Crystal & Symmetry & System & Theory & Remark & Result \\
\hline
a-InGaZnO₄ (cooling rate 3 K/ps) & - & O atom (bonded to 1 In, 1 Ga and 1 Zn; to 2 In, 1 Ga and 1 Zn without the defect; 3.58 Å from the defect) at an O vacancy (charge +2; the missing O was bonded to 1 In, 1 Ga and 1 Zn; nearest metals Zn at 2.3 Å, Zn at 2.8 Å, Ga at 3.0 Å, Ga at 3.0 Å and In at 3.2 Å) & r²SCAN & not checked against measurements; a learned potential made the glass; without the cell's charged background, about 0.2 eV higher per unit of positive charge; with the core hole its sign may differ & initial-state O 1s binding-energy shift (relative to its element's mean in the defect-free film) 0.01 eV; initial-state O 1s binding-energy shift (relative to the same atom without the defect) -0.37 eV \\
unsupported 7-cation-layer (001) slab cleaved from ferroelectric o-HfO₂ (Pca21) & - & polar along c, both faces bare and identified by their as-cleaved polarity & r2SCAN+rVV10 & not checked against measurements & energy of the crystal that it was cut from relative to the bulk monoclinic (P21/c) phase 44.8 meV per cation \\
the aqueous cleavage of the Si-N bond of SiH2(NH2)-NHSiH3 (a cluster model of hydrogen-rich nitride or polysilazane) by acid hydrolysis with H3O⁺ & - & 3 further explicit waters, etchant at 1 mol/L, associative path & ωB97M-V/SMD//B3LYP-D4 & this method missed its lab check; the change with temperature is unreliable; probably overstates the barrier, as another protonated group would leave first; rough, as its top isn't a saddle; ωB97M-V's Si-N barriers are far below those from measured etch rates & Gibbs energy barrier at 80 °C (largest rise from the reactants or any minimum reached first) 22.6 kJ/mol; log10 of the Eyring rate per bond in s⁻¹ (80 °C, 1 mol/L of etchant) 9.5; Gibbs energy barrier at 160 °C (largest rise from the reactants or any minimum reached first) 29.2 kJ/mol; log10 of the Eyring rate per bond in s⁻¹ (160 °C, 1 mol/L of etchant) 9.4 \\
(100)-cut slab of B1-MgO (Fm-3m) with 8 cationic layers and vacuum on both sides & - & (2×2) surface cell of 35 Å², 5 H₂O adsorbed per side & one-shot HSE06 on r2SCAN+rVV10 orbitals and geometries & this method missed its lab check; some molecules are loosely bound and turn easily; sensitive to the arrangement of H; the k-mesh can miss a band edge & ionisation energy (from the bulk band edge, mean of both faces) 5.36 eV \\
missing oxygen atom in amorphous In-Ga-Zn oxide with In, Ga and Zn in the atomic ratio 10:1:1 & - & simulation cell of 177 atoms, sample ID 7 & r²SCAN & a learned potential made the glass; not checked against measurements; the RPA puts such levels lower in energy & transition level below conduction band (+2/0, between each charge's most stable site) -0.69 eV \\
unsupported 6-cation-layer (001) slab cleaved from ferroelectric o-ZrO₂ (Pca21) & - & polar c axis, -3% in-plane biaxial strain, unpassivated, face labels refer to the polarization before relaxation & r2SCAN+rVV10 & this method missed its lab check; the film left that phase as it relaxed, and what it became depends on the search & change from the bulk in the spacing between cation layers 1 and 2 (counted from the polarization's positive face) 2.9 %; change from the bulk in the spacing between cation layers 2 and 3 (counted from the polarization's positive face) 2.0 %; change from the bulk in the spacing between cation layers 3 and 4 (counted from the polarization's positive face) 1.6 %; change from the bulk in the spacing between cation layers 4 and 5 (counted from the polarization's positive face) 2.0 %; change from the bulk in the spacing between cation layers 5 and 6 (counted from the polarization's positive face) 2.9 % \\
(0001)-oriented α-Al₂O₃ with a hydroxylated surface (15.3 bridging OH sites/nm²) & - & band of the O-H stretch of hydrogen-bonded OH bonded to two Al (the lower in wavenumber of 2 such; one mode per cell) at the reacting site after the step O-H* + SiMe3(NMe2) → O-SiMe3* + HNMe2, slab model with a cell area of 1.4 nm² & r2SCAN+rVV10 & the product may have lower forms & mean length of the stretching bonds 0.965 Å; Cartesian force constant between the bond's two atoms (along the bond) 46.6 eV/Å²; hydrogen-bond length from H to O 2.00 Å \\
thermal-mode ALD of TaSi₂, step 1 TaF₅, step 2 Si₂H₆, on the Si-terminated TaSi₂(101̄2) growth surface & - & doses: 10 Pa for 2 s then 100 Pa for 10 s, with 5 s purges & a mean-field microkinetic model on rev-vdW-DF2 (worse than guessing on published processes) & this model missed its lab check; some by-products' volatility is assumed; saturation is unsure, as dense layers rebuild the surface; no growth of TaSi2; that may be false, as this functional puts deposition too far uphill & net Si growth per cycle (100 °C) 0.0068 atoms/nm²; net Ta growth per cycle (100 °C) 0.00 atoms/nm² \\
hcp cobalt metal & P6₃/mmc & interstitial hydrogen diffusion, path: the lowest for long-range travel & GGA-PBEsol & a rival form or path lies close; the same calculation in RPBE missed its lab check & migration volume (positive if pressure raises the barrier) 1.1 Å³; slope of the migration barrier with tensile biaxial strain in the (001) plane -7 meV/%; slope of the migration barrier with tensile strain under uniaxial stress along [100] (minimum over orientations) -19 meV/%; slope of the migration barrier with tensile strain under uniaxial stress along [100] (maximum over orientations) 6 meV/% \\
Ia-3 phase of In₂O₃ with lanthanum incorporated at 3.12% of its indium sites (9.5×10²⁰ dopants per cm³) & - & periodic supercell, dopant charge state q = 0, site next to 6 O, undoped r2SCAN cell parameters, site point group 2, SOC not included & r²SCAN & not checked against measurements; another form is close in energy, and other methods may prefer it & dopant scattering potential for electrons (rms matrix element times cell volume, between states 0.62 Å⁻¹ apart and 1.21 eV from the band edge) 52 eV Å³ \\
short-circuited TiN(111)/GaN(0001)/TiN(111) capacitor with a wurtzite film and Ti-terminated electrodes & - & 8 cation layers, mismatch taken up by straining the rock-salt TiN, abrupt interfaces, no domain walls & r2SCAN+rVV10 & not checked against measurements & mean out-of-plane polar cation-anion offset in the bulk 0.64 Å \\
the reaction CHC* + O* → C2* + OH* on Mo(111) & - & - & harmonic transition-state theory on optB88-vdW//rev-vdW-DF2 & the same calculation in rev-vdW-DF2 missed its lab check on barriers & log10 of the forward rate constant in s⁻¹ (200 °C, per site at unit coverages) 3.4; log10 of the forward rate constant in s⁻¹ (300 °C, per site at unit coverages) 5.1; log10 of the forward rate constant in s⁻¹ (400 °C, per site at unit coverages) 6.2; log10 of the backward rate constant in s⁻¹ (300 °C, per site at unit coverages) 7.2 \\
alpha-quartz silicon(IV) oxide & - & hydrogen–vacancy complex (Hᵢ–Va_Si), charge -1, atom: O with 1 H at 1.07 Å and 1 Si at 1.58 Å, 1.1 Å from the defect & HSE06 ΔSCF on r2SCAN geometries & such values missed their lab check & core-level O 1s binding-energy shift (relative to the perfect crystal) -2.47 eV \\
CCHCHCHC/Al₃Ti(110) (Al-terminated) & - & - & r2SCAN+rVV10//rev-vdW-DF2 & the same calculation in rev-vdW-DF2 missed its lab check & formation energy (against CH4(g) and H2(g)) 7.04 eV \\
MoS₂ (monolayer) after 1:2 replacement of sulfur by oxygen (0.7 S nm⁻² replaced) & - & in-plane supercell area: 1.40 nm2 & r2SCAN+rVV10 & - & mean Bader charge before the modification (surface Mo bonded to 1 O of the added atoms) 1.33 e; mean Bader charge after the modification (surface Mo bonded to 1 O of the added atoms) 1.46 e; mean length of the intact back bonds to S before the modification (surface Mo bonded to 1 O of the added atoms) 2.404 Å; mean length of the intact back bonds to S after the modification (surface Mo bonded to 1 O of the added atoms) 2.403 Å \\
Ta atom inserted into amorphous Cu₅₀Ta₅₀ & - & geometry-optimized from the largest cavities, site average & r²SCAN & not checked against measurements; a learned potential made the glass; other atoms move most in some hops & solution energy at the easiest hop's saddle (against bulk Ta) 2.26 eV \\
gas-phase ion-pair formation e⁻ + SeMe(NHMe) → Se(NHMe)⁺ + CH3⁻ + e⁻ & - & - & B2GP-PLYP-D3(BJ)//ωB97X-D3(BJ) & not checked against measurements & thermochemical threshold energy at 0 K 10.25 eV \\
a-Si₃N₄ with 4.3 NH₂/nm² and 4.3 NH/nm² & - & C atom (in C7H6O; bonded to H and 2 C; one of 5 alike) of reacted benzaldehyde (inserted into a surface Si-N bond), adsorbate coverage of 0.86 per nm² & HSE06 ΔSCF on r2SCAN+rVV10 geometries & its lab check passed, but had no case like this; one small patch, and a learned potential made the glass; the surface is metastable, as it has a lower form; other products may be lower & core-level C 1s binding energy (from the vacuum level of the adsorbate-free surface, calibrated to one measured line) 289.63 eV \\
the reaction CF3CO* → CF2CO* + F* on Ru(0001) & - & - & rev-vdW-DF2 & - & C-F distance in the transition state (breaking bond) 2.00 Å; magnitude of the transition state's imaginary frequency (rigid slab) 294 cm-1; net Bader charge on the adsorbate in the transition state -1.05 e; zero-point correction to the forward barrier -0.05 eV \\
gas-phase dissociation La(vinyl)Cl2 → LaCl2 + C2H3 & - & - & PBE0-D3(BJ)//ωB97X-D3(BJ) & not checked against measurements & bond dissociation energy at 0 K 3.32 eV \\
a bilayer of α-In2Se3 (fourfold side down) on α-In2Se3 (fourfold side up) sliding from AcBbA BcCaB to AcBbA CaAbC stacking & - & at -4% biaxial strain, sites lettered from the bottom, anions in capitals & rev-vdW-DF2 & not checked against measurements; a layer's own planes slip at some shifts, so it may keep its form only by symmetry; sensitive to the choice of valence shells & energy of a shear domain wall (Frenkel-Kontorova model) 0.585 eV/nm; energy of a tensile domain wall (Frenkel-Kontorova model) 1.119 eV/nm; width of a tensile domain wall (Frenkel-Kontorova model) 7.42 nm \\
butanal adsorbed on amorphous Si2N2O with 1.7 NH2, 3.4 OH and 3.4 NH per nm² & - & adsorbed as the whole molecule, 0.85 per square nanometre & ωB97M-V//r2SCAN+rVV10 & not checked against measurements; one small patch, and a learned potential made the glass; the surface is metastable, as it has a lower form & adsorption energy (negative if bound) -1.34 eV \\
α-beryllium monoxide & - & - & r²SCAN & - & highest phonon frequency 32.6 THz; direction-averaged slow transverse sound speed 7.11 km/s; direction-averaged fast transverse sound speed 7.50 km/s; direction-averaged longitudinal sound speed 12.1 km/s \\
adsorbed Ag cluster of size n = 6 on Ta(110) & - & unreacted with the surface & GGA-PBEsol & the same calculation in r2SCAN+rVV10 missed its lab check & energy of the heaped or upright form less the flat-lying form 1.00 eV \\